Calculated properties

- amorphous oxide of In and Ga in the atomic ratio 1:5, Ga atom (with a share of the trapped electrons; neighbours O at 1.85, 1.86 and 1.87 Å; nearest metal In at 2.48 Å; 4.38 Å from the defect) at interstitial H (charge -1; as a hydroxyl; nearest metals Ga at 2.3 Å, Ga at 2.4 Å, In at 2.6 Å, Ga at 2.8 Å and Ga at 3.0 Å): r²SCAN (remark: not checked against measurements; a learned potential made the glass; metals trap two of the electrons, and in HSE06 such forms are almost never as stable as charge +1; without the cell's charged background, about 0.2 eV higher per unit of positive charge; with the core hole its sign may differ) initial-state contribution to the Ga 1s binding energy shift from the average over Ga atoms in the defect-free film -0.18 eV, initial-state contribution to the Ga 1s binding energy shift, referenced to the same atom with no defect present -0.26 eV